## wurtzite ZnO (P63mc), Cu on Zn's site next to interstitial H, net spin 1 μB at charge +1 and 0 μB at charge 0
r2SCAN results
remark: such barriers missed their lab check, and real ones can be far lower
electron capture barrier Eb (classical, CCD, initial charge state q = +1): 0.02 eV
ΔEb for e⁻ capture (Marcus), initial charge state +1: 0.02 eV
hole capture barrier Eb (classical, CCD, initial charge state q = 0): 0.00 eV
Marcus-theory energy barrier to hole capture, initial charge 0: 0.00 eV

## aqueous conversion of [Si(C9H6NO)(OH)4]⁻ (trigonal bipyramidal, singlet, ligand bound by 1 phenolic O) to [Si(C9H6NO)(OH)4]⁻ (octahedral, singlet, ligand bound by 1 phenolic O and 1 ring N), ligand, in any protonation state: 8-hydroxyquinolinate
ωB97M-V/SMD//B3LYP-D4 with 12 explicit outer waters and a learned potential's vibrations results
remark: not checked against measurements; unsure by about 10 kJ/mol
standard Gibbs energy change (ΔG°, 25 °C): 4.0 kJ mol⁻¹

## reaction Mo((CH3)3CN)2(N(CH3)2)2* → Mo((CH3)3CN)2(CH3NCH2)(N(CH3)2)* + H* on Mo(321) precovered with 3.0 N(CH3)2 per nm², cell cross-section 1.67 nm^2
harmonic transition-state theory on optB88-vdW//rev-vdW-DF2 results
remark: the same calculation in rev-vdW-DF2 missed its lab check on clean surfaces' barriers; the program warned about an electronic state; an adsorbed state may be short-lived; may be too fast, as any rise to the separated fragments isn't counted; further bonds break past the saddle
log10(kf/s⁻¹) at 200 °C: -6.9
log10(kf/s⁻¹) at 300 °C: -4.7
log10(kf/s⁻¹) at 400 °C: -3.1

## monolayer of MoS2, then modified (added O: 5.7 per nm²), recoil ejection of S from the surface, kick along the outward normal to the S atom, which has 2 S-Mo and 1 S-S bonds to the surface and lies 4.55 Å below the highest atom, 1.40 nm² cell at 0 K, one trajectory after a recoil of 6.802 eV
r2SCAN molecular dynamics results
maximum attractive force on the departing S atom: 3.64 eV/Å
upward displacement of the S atom at maximum force: 0.71 Å
trajectory angle to the surface normal upon detachment of the sulfur: 35 °
in-plane kinetic energy of S on leaving the surface: 0.46 eV
lattice kinetic energy as the departing S atom clears the slab: 1.29 eV
displacement of the most displaced slab atom as the sulfur atom clears the surface: 1.26 Å

## α-alumina, chlorine-hafnium pair (Cl(O)–Hf(Al)), charge +1, spin 1/2, about C1 symmetry, nucleus: O with 3 Al at 1.85 to 2.05 Å and 1 Hf at 2.18 Å, 2.18 Å from the atom with the most spin
HSE06 results
smallest-magnitude principal value of the ¹⁷O hyperfine tensor: -0.27 MHz
¹⁷O A-tensor eigenvalue of intermediate magnitude: 0.54 MHz
oxygen-17 hyperfine interaction tensor eigenvalue farthest from zero: -11.4 MHz
A_iso^core(¹⁷O): 1.69 MHz

## reaction Ru(acac)2(CO)2* → Ru(CH3C(O)CC(CH3)O)(acac)(CO)2* + H* on Al-terminated RuAl(100) precovered with 11.2 H per nm², 1.61 nm² cell, acac: acetylacetonate
rev-vdW-DF2 results
remark: the barrier may be far too high, as the path may not begin at the reactant's lowest pose
d(C–H) at the transition state for the bond being cleaved: 1.54 Å
imaginary frequency of the transition state (magnitude, rigid slab): 1200 1/cm
q_Bader(ads) at the TS: -2.58 e
ZPE correction to the forward barrier: -0.16 eV

## α-AlF3(01-12) at its fivefold site, reaction Al* + 3 F* + 2 Hacnac(g) → Al vacancy + AlF(acnac)2(g) + 2 HF(g) (acnac = 4-iminopent-2-en-2-olate) at a top Al atom (originally bonded to 5 F), 1.92 nm² cell
HSE06-D3(BJ)//r2SCAN+rVV10 results
remark: r2SCAN+rVV10 missed its lab check on which materials etch
overall energy of reaction per atom etched: 4.33 eV

## hydrogen interstitial (H_i) in amorphous Sn-Zn oxide with Sn:Zn = 1:1, model 5 (155 atoms/cell), Fermi level at EC, reservoir ½H2
HSE06 results
remark: a learned potential made the glass; not checked against measurements; includes a lasting rearrangement of the glass
E_form at the most stable site (OH beside 2 trapped e⁻, q = -1): 0.21 eV